Calculated properties

Formula & Space group & Method & Remark & Result \\
\hline
AgLa2S4 & P2_1/c & r2SCAN & - & formation enthalpy -1.84 eV per atom \\
BaPt2Sr2 & P4/mbm & r2SCAN & - & free-carrier plasma frequency 2.01 eV; RMS Fermi velocity 4.95 ×10⁵ m/s; product of electrical resistivity ρ and carrier mean free path λ 61.1 ×10⁻¹⁶ Ω m²; ħω_p,min 1.82 eV; ωp,max 2.36 eV; ρ × λ (best axis) 48.1 ×10⁻¹⁶ Ω m² \\
F6MgRbTl & Imma & r2SCAN & - & average atomic basin volume of rubidium from Bader analysis 29.4 Å3; average atomic basin volume of thallium from Bader analysis 15.2 Å3; average atomic basin volume of magnesium from Bader analysis 4.3 Å3; average atomic basin volume of fluorine from Bader analysis 16.2 Å3 \\
CdRh2S4 & Fd-3m & r2SCAN & - & formation enthalpy -0.69 eV per atom \\
Sr3Al2Sn3 & Cmcm & r2SCAN & - & Vzz(Al) -0.53 ×10²¹ V/m²; η of the EFG at Al 0.91; unsigned quadrupole coupling constant (QCC) of Al 1.89 MHz; highest nuclear quadrupole resonance frequency of aluminum 0.508 MHz \\
Au2BaZn2 & P4/nmm & r2SCAN & - & DOS at EF 0.39 per eV per atom \\
Sr3BO5 & I4/mcm & r2SCAN & - & average volume per atom 13.2 Å³/atom \\
C19H16N2O2S & P-1 & r²SCAN+rVV10 & - & energy separation ΔE to the next valence band 0.11 eV \\
C28H36N2 & P-1 & r²SCAN+rVV10 & - & convex hull distance ΔE_hull 117 meV/atom; energy of cohesion 4.76 eV per atom; D_calc 1.17 g/cm3 \\
Co2Ni3 & R-3m & r2SCAN & - & average Bader charge of Co 0.11 e; average Bader charge of Ni -0.07 e \\
Fe3NNi & Cmcm & r2SCAN & - & average volume per atom 10.4 Å³/atom \\
NiRh2Sc4 & R-3m & r2SCAN & - & ρλ along the worst axis 14.6 ×10⁻¹⁶ Ω m² \\
V5Ga4 & P63/mcm & r2SCAN & - & fractional change in magnetic moment per fractional change in volume 4.63; bulk modulus under hydrostatic loading 101 GPa \\
CaRu2B6 & Immm & r2SCAN & - & free-carrier plasma frequency 3.41 eV; RMS Fermi velocity 3.31 ×10⁵ m/s; product of electrical resistivity ρ and carrier mean free path λ 15.9 ×10⁻¹⁶ Ω m²; ħω_p,min 2.95 eV; ωp,max 3.70 eV; ρ × λ (best axis) 12.9 ×10⁻¹⁶ Ω m² \\
CuAu14Al & Amm2 & r2SCAN & - & average volume per atom 17.1 Å³/atom \\
Hg3I4In4 & P-1 & r²SCAN+rVV10 & - & average atomic basin volume of mercury from Bader analysis 33.1 Å3; average atomic basin volume of indium from Bader analysis 26.4 Å3; average atomic basin volume of iodine from Bader analysis 42.4 Å3 \\
SbSn5Te4 & I4/m & r²SCAN+rVV10 & - & ρλ along the worst axis 28.8 ×10⁻¹⁶ Ω m² \\
Cl3I2Np & Imm2 & r²SCAN+rVV10 & - & convex hull distance ΔE_hull 314 meV/atom; energy of cohesion 3.33 eV per atom; D_calc 3.72 g/cm3; energy of formation including the spin-orbit interaction -1.394 eV per atom \\
C7H8AgN3O4 & P-1 & r²SCAN+rVV10 & - & hole effective mass mh* at 15° to the [1−1−1] axis 0.87 m0; mh* (7° from b) 3.3 m0 \\
C14H10N6O4Zn & Cc & r²SCAN+rVV10 & - & formation enthalpy -0.22 eV per atom \\
C10H8N2O7P2Sn3 & P-1 & r²SCAN+rVV10 & - & average Bader charge of N -1.34 e; average Bader charge of H 0.08 e; average Bader charge of Sn 1.43 e; average Bader charge of C 0.08 e; average Bader charge of P 3.70 e; average Bader charge of O -1.50 e \\
InRu4Zr3 & R-3m & r2SCAN & - & rigidity modulus 89.1 GPa; E-modulus 232 GPa; Poisson's ratio 0.30; D_calc 9.68 g/cm3; bulk modulus under hydrostatic loading 193 GPa; elastic anisotropy index Aᵁ 0.08 \\
CuLaO3 & Pbcm & r²SCAN+SOC & - & magnitude of the valence-band spin splitting 0.00 meV; α (VB spin splitting) 0.00 eV Å; spin-orbit-induced spin splitting in the conduction band 0.00 meV; spin-splitting coefficient αCB 0.00 eV Å \\
CaMnNiO9P2 & Pnma & HSE06 & - & calculated energy gap 2.14 eV \\
GdNi2Sn2 & P4/nmm & r2SCAN & - & free-carrier plasma frequency 3.82 eV; RMS Fermi velocity 4.60 ×10⁵ m/s; product of electrical resistivity ρ and carrier mean free path λ 16.6 ×10⁻¹⁶ Ω m²; ħω_p,min 3.82 eV; ωp,max 3.83 eV; ρ × λ (best axis) 16.1 ×10⁻¹⁶ Ω m² \\
OSi2Sr6 & P2_1/c & r2SCAN & - & 3p-projected electron count per Si site in the occupied bands 4.4; barycentre of the filled part of the Si 3p band referenced to the valence band edge Ev -1.45 eV; 2p-projected electron count per O site in the occupied bands 5.4; barycentre of the filled part of the O 2p band referenced to the valence band edge Ev -4.45 eV \\
F3HgNa & P2_13 & HSE06 & - & calculated energy gap 3.20 eV \\
Cr2RuV & F-43m & r2SCAN & - & net spin moment 0.26 μB/atom \\
GeTe8Ti4 & R3m & r²SCAN+rVV10 & - & nearest-neighbour bond length d(Ge–Te) 2.68 Å; nearest-neighbour bond length d(Ti–Te) 2.69 Å \\
LaScY6 & P4/mmm & r2SCAN & metallic, and in good metals electrons carry most of the heat & bulk/shear modulus ratio 1.62; P-wave velocity VP 3.87 km/s; shear-wave speed cs 2.25 km/s; mean sound velocity vm 2.50 km/s; TD 232 K; minimum lattice thermal conductivity 0.45 W/mK \\
As4CrLa2Pt3 & P-4m2 & r2SCAN & - & unsigned quadrupole coupling constant (QCC) of Cr 1.87 MHz; highest nuclear quadrupole resonance frequency of chromium 0.936 MHz \\
Ir2MgTa2 & P4/mbm & r2SCAN & - & number of electrons outside the atoms per formula unit 0.08 \\